Calculated properties

compound, symmetry, system, functional, remark, result
diamond cubic silicon, Fd3̄m, "Auᵢ defect, total magnetic moment 0 μB for q = +1 and 1 μB for q = 0", HISS, one charge is never the lowest (negative U); from an extrapolated curve; such values missed their lab check, "relaxation energy (charge 0, from the geometry of charge +1) 0.16 eV"
gas-phase dissociative electron attachment e⁻ + SeH(OEt) → Se(OEt) + H⁻, -, -, r2SCAN-D4//ωB97X-D3(BJ), not checked against measurements, thermochemical threshold energy at 0 K 2.21 eV
gaseous WPhCl5⁺, -, "doublet, cation of: pentachloro(phenyl)tungsten", ωB97X-D3(BJ), -, zero-point energy 2.655 eV
the gas-phase dissociative electron attachment e⁻ + GeMe3(NC4H8) → GeMe3 + NC4H8⁻, -, ligand: pyrrolidino, PBE0-D3(BJ)//ωB97X-D3(BJ), not checked against measurements, thermochemical threshold energy at 0 K 2.63 eV
a single Mo adatom on one layer of pseudomorphic Zn on Cu(111), -, -, transition-state theory on r2SCAN+rVV10, "not checked against measurements; functionals disagree on its spin; the added element's arrangement is assumed; only a scale, as the barrier is under 3 kT", rate per path of hopping in the easiest direction (100 °C) 1.8e+11 s⁻¹; rate per path of hopping in the easiest direction (250 °C) 3.7e+11 s⁻¹; rate per path of hopping in the easiest direction (400 °C) 5.4e+11 s⁻¹
isolated system of one neutral ruthenium atom and one neutral lutetium atom, -, "lowest electronic state found, classical scattering, repulsive part of the potential, vs. center-of-mass energy", scalar-relativistic PBE0, not checked against measurements, momentum-transfer cross section (at 100 eV) 4.58 Å²; momentum-transfer cross section (at 300 eV) 3.12 Å²; momentum-transfer cross section (at 1000 eV) 1.87 Å²; momentum-transfer cross section (at 3000 eV) 1.06 Å²
the gas-phase reaction AlMe3 + H2O → AlMe2(OH) + CH4, -, -, ωB97M-V//PBE0-D3(BJ), not checked against measurements, reaction enthalpy at 298 K -143.8 kJ/mol; Gibbs energy of reaction at 298 K and 1 bar -142 kJ/mol; Gibbs energy of reaction at 500 K and 1 bar -141 kJ/mol; Gibbs energy of reaction at 700 K and 1 bar -140 kJ/mol
gaseous FeF(CO), -, name: carbonylfluoroiron, ωB97X-D3(BJ), -, Hirshfeld charge on the Fe atom 0.42 e; Hirshfeld charge on the F atom -0.38 e; Hirshfeld charge on the carbonyl ligand -0.04 e; Hirshfeld spin population on the Fe atom 3.12; Hirshfeld spin population on the F atom 0.03; Hirshfeld spin population on the carbonyl ligand -0.15
gaseous WOBr, -, -, PBE0-D3(BJ), -, dipole moment 1.47 D; HOMO energy -6.89 eV; calculated HOMO-LUMO gap 3.78 eV; zero-point energy 8.4 kJ/mol; standard entropy at 298 K 320 J/(mol K)
bare Co(0001), -, "surface Co atom (bonded to 9 Co, and to Mo of the adsorbate; 0.2 Å below the adsorbate-free surface's top heavy atom) beside the adsorbed product of the step MoOCl4 → MoOCl3* + Cl*, coverage 1.19 per nm²", r2SCAN ΔSCF on r2SCAN+rVV10 geometries, "its lab check passed, but had no case like this; the product may have lower forms; about the mean of a spin-split line", core-level Co 2p3/2 binding-energy shift (relative to the substrate's own line) 0.08 eV; initial-state part of the Co 2p3/2 shift (relative to the substrate's own line) 0.08 eV; final-state (screening) part of the Co 2p3/2 shift (relative to the substrate's own line) 0.00 eV
SrSn₃, R3̄m, structure optimized with r2SCAN, r2SCAN with spin–orbit coupling + Boltzmann transport with a constant relaxation time, the same calculation in r2SCAN missed its lab check on Hall coefficients for a constant mean free path, ordinary weak-field Hall coefficient at 295 K (negative if electron-like) (field along a) 8.95 ×10⁻¹⁰ m³/C; ordinary weak-field Hall coefficient at 295 K (negative if electron-like) (field along c) 7.23 ×10⁻¹⁰ m³/C; ordinary weak-field Hall coefficient at 295 K (negative if electron-like) (averaged over directions) 8.38 ×10⁻¹⁰ m³/C
gas-phase dissociative ionization e⁻ + WF5(OSiMe3) → WF5⁺ + OSiMe3 + 2 e⁻, -, -, ωB97M-V//ωB97X-D3(BJ), not checked against measurements, thermochemical threshold energy at 0 K 13.73 eV
bare Mo(110) slab, -, "reaction [C4H9S]* + AlEt3 → Et* + [C4H9S]AlEt2 (AlEt3 = triethylaluminium) at a full inhibitor layer of butanethiol (bound by BuSH → C4H9S* + ½ H2; 5.9 per nm²), less one molecule per cell,, lateral cell area: 1.54 nm²", optB88-vdW//r2SCAN+rVV10, not checked against measurements; the separated products may be too high, reaction energy (from the separated reactants to the separated products) 1.24 eV
single Pd atom on freestanding 1T-HfSe₂ monolayer with one Se vacancy in the top Se layer, -, "as-landed position, atom supplied from below", r2SCAN+rVV10, this method missed its lab check, height above the sheet's mid-plane -1.21 Å
hydroxylated alpha-phase Al₂O₃ (0001) with 15.3 × 10¹⁴ bridging OH groups per cm², -, "surface O atom (bonded to H and 2 Al, and to N of the adsorbate; donating 2 H bonds to O; level with the adsorbate-free surface's top heavy atom) beside intact adsorbed NH, coverage = 0.73/nm2", PBEsol ΔSCF on r2SCAN+rVV10 geometries, "at best metastable, as a reacted form is lower", "core-level O 1s binding energy (from the vacuum level of the adsorbate-free surface, calibrated to one measured line) 537.61 eV; core-level O 1s binding-energy shift (relative to the substrate's own line) 3.27 eV"
"Al₀.₇₅Sc₀.₂₅N (wurtzite), La content 2.08% of cation sites", -, "stress-free, single Al₃₅Sc₁₂LaN₄₈ special quasirandom structure, lowest-barrier path found without constraints for polarization reversal in 48 formula units", HSE06 on r2SCAN+rVV10 geometries, not checked against measurements, switching barrier 77.6 meV per formula unit